When monoclinic La₂Ru₂Al intermetallic in C2/c, No. 15 is calculated with DFT-r2SCAN, the C11 is 140 GPa, the C12 is 59.8 GPa, the C13 is 82.9 GPa, the C22 is 85.4 GPa, the C23 is 73.9 GPa and the C33 is 164 GPa.

We ran DFT-r2SCAN on rhombohedral YSc₂Rh₉ intermetallic in R3̄m, No. 166 and found that its C11 is 313 GPa, its C12 is 151 GPa, its C13 is 121 GPa, its C33 is 329 GPa, its C44 is 8.1 GPa and its C14 is 23.7 GPa.

We ran DFT-r2SCAN on rhombohedral Ca₃Pd₂Pt₇ intermetallic in R3̄m, No. 166 and found that its C11 is 257 GPa, its C12 is 114 GPa, its C13 is 98.1 GPa, its C33 is 272 GPa, its C44 is 50.1 GPa and its C14 is 9.3 GPa.

When hexagonal MoRu₃ intermetallic in P6₃/mmc, No. 194 is calculated with DFT-r2SCAN, the C11 is 535 GPa, the C12 is 216 GPa, the C13 is 193 GPa, the C33 is 615 GPa and the C44 is 173 GPa.

We ran DFT-r2SCAN on orthorhombic Y₂PdAgGa₄ intermetallic in Amm2, No. 38 and found that its C44 is 42.2 GPa, its C55 is 63.7 GPa and its C66 is 76.4 GPa.

We ran DFT-r2SCAN on rhombohedral CaY₂Au₄In intermetallic in R3̄m, No. 166 and found that its C11 is 127 GPa, its C12 is 71.1 GPa, its C13 is 61.7 GPa, its C33 is 125 GPa, its C44 is 22.5 GPa and its C14 is -1.2 GPa.

We ran DFT-r2SCAN on alpha-Cu₂P₂O₇ and found that its C11 is 90.6 GPa, its C12 is 46.0 GPa, its C13 is 62.3 GPa, its C22 is 277 GPa, its C23 is 126 GPa and its C33 is 213 GPa.

We ran DFT-r2SCAN on tetragonal YSc₂Pd₃ intermetallic in P4/mmm, No. 123 and found that its C11 is 159 GPa, its C12 is 83.7 GPa, its C13 is 88.8 GPa, its C33 is 165 GPa, its C44 is 35.8 GPa and its C66 is 40.0 GPa.

When monoclinic La₃CuAl₃ intermetallic in C2/m, No. 12 is calculated with DFT-r2SCAN, the C46 is 0.0 GPa.

When monoclinic barium tin fluoride (BaSn₂F₆) in C2/c, No. 15 is calculated with DFT-r2SCAN, the C46 is 3.1 GPa.

We ran DFT-r2SCAN on monoclinic AgZrO(PO₄) in C2/c, No. 15 and found that its C46 is -0.1 GPa.

We ran DFT-r2SCAN on rhombohedral ScHf₃Mo₈ intermetallic in R3m, No. 160 and found that its C11 is 293 GPa, its C12 is 151 GPa, its C13 is 147 GPa, its C33 is 297 GPa, its C44 is 65.0 GPa and its C14 is -6.9 GPa.

We ran r²SCAN+U on monoclinic trirutile CrTa₂O₆ and found that its C46 is -22.3 GPa.

We ran DFT-r2SCAN on monoclinic Ti₅Al₂ intermetallic in C2/m, No. 12 and found that its C46 is -1.1 GPa.

We ran DFT-r2SCAN on trigonal tantalum niobium gallium carbide (TaNb₃Ga₂C₂) in P3m1, No. 156 and found that its C11 is 329 GPa, its C12 is 96.0 GPa, its C13 is 148 GPa, its C33 is 302 GPa, its C44 is 144 GPa and its C14 is 0.0 GPa.

When orthorhombic strontium manganese gallium oxide (Sr₂MnGaO₅) in Fmmm, No. 69 is calculated with r²SCAN+U, the C44 is 69.7 GPa, the C55 is 66.5 GPa and the C66 is 51.9 GPa.

When NdPd2Si in Pnma is calculated with DFT-r2SCAN, the C11 is 170 GPa, the C12 is 101 GPa, the C13 is 95.2 GPa, the C22 is 213 GPa, the C23 is 90.7 GPa and the C33 is 172 GPa.

We ran r²SCAN+rVV10 on La2MgN in R3m and found that its C11 is 77.6 GPa, its C12 is 31.8 GPa, its C13 is 24.6 GPa, its C33 is 81.3 GPa, its C44 is 18.5 GPa and its C14 is -1.8 GPa.

We ran DFT-r2SCAN on monoclinic MgSeF₆ in P2₁/c, No. 14 and found that its C46 is -0.1 GPa.

We ran DFT-r2SCAN on IrCu2Zn6 in P-3m1 and found that its C11 is 233 GPa, its C12 is 102 GPa, its C13 is 69.9 GPa, its C33 is 219 GPa, its C44 is 23.9 GPa and its C14 is 30.8 GPa.

When monoclinic Ca₃CuSn₃ intermetallic in C2/m, No. 12 is calculated with DFT-r2SCAN, the C44 is 35.4 GPa, the C55 is 35.1 GPa, the C66 is 25.2 GPa, the C15 is 4.4 GPa, the C25 is 2.7 GPa and the C35 is -0.9 GPa.

When Li2Te2O5 in P21/c is calculated with r²SCAN+rVV10, the C11 is 60.3 GPa, the C12 is 16.1 GPa, the C13 is 37.8 GPa, the C22 is 41.5 GPa, the C23 is 25.5 GPa and the C33 is 92.3 GPa.

When monoclinic CrSb(SeO₃)₄ in P2₁/c, No. 14 is calculated with r²SCAN+U, the C46 is -3.4 GPa.

When orthorhombic Co₃Ir intermetallic in Imm2, No. 44 is calculated with DFT-r2SCAN, the C44 is 76.6 GPa, the C55 is 124 GPa and the C66 is 115 GPa.